DFT results

At the r2SCAN level, Ba3PtIn3Sn2 (P-62m, No. 189) shows a lightness in the CIE L*a*b* color space of 78, a CIE a* of 3, a color parameter b* of 0.00 and a chroma (C*ab) of 3. At the r2SCAN level, Ni2Rh5Pt (I4/mmm) shows a lightness in the CIE L*a*b* color space of 90, a CIE a* of 1, a color parameter b* of 2 and a chroma (C*ab) of 2. According to r2SCAN, LaSc2Zn6 (P6/mmm, No. 191) has a lightness in the CIE L*a*b* color space of 78, a CIE a* of 4, a color parameter b* of 1 and a chroma (C*ab) of 4. According to r2SCAN, Y2ScPtGa3Ge2 (Amm2, No. 38) has a lightness in the CIE L*a*b* color space of 77, a CIE a* of 2, a color parameter b* of -3 and a chroma (C*ab) of 4. At the r2SCAN level, PrAsS (Pnma, No. 62) shows a lightness in the CIE L*a*b* color space of 70, a CIE a* of -2, a color parameter b* of 2 and a chroma (C*ab) of 3. According to r2SCAN, Zr5CuAl2 (Pbam) has a lightness in the CIE L*a*b* color space of 78, a CIE a* of 0.00, a color parameter b* of 2 and a chroma (C*ab) of 2. At the r2SCAN level, Pt3Bi2S2 (I213, No. 199) shows a lightness in the CIE L*a*b* color space of 76, a CIE a* of -1, a color parameter b* of 4 and a chroma (C*ab) of 4. According to r2SCAN, Yb2CdGe2 (P4/mbm) has a lightness in the CIE L*a*b* color space of 71, a CIE a* of 7, a color parameter b* of -3 and a chroma (C*ab) of 8. According to r2SCAN, La2Pt2Sn (P4/mbm, No. 127) has a lightness in the CIE L*a*b* color space of 72, a CIE a* of 0.00, a color parameter b* of -3 and a chroma (C*ab) of 3. According to r2SCAN, MgPdAs (F-43m, No. 216) has a lightness in the CIE L*a*b* color space of 55, a CIE a* of 44, a color parameter b* of 4 and a chroma (C*ab) of 44. According to r2SCAN, Ir2Al5 (Cccm, No. 66) has a lightness in the CIE L*a*b* color space of 74, a CIE a* of -2, a color parameter b* of 2 and a chroma (C*ab) of 3. At the r2SCAN level, Ta2NbMn3 (P4/mmm) shows a lightness in the CIE L*a*b* color space of 82, a CIE a* of -1, a color parameter b* of 0.00 and a chroma (C*ab) of 1.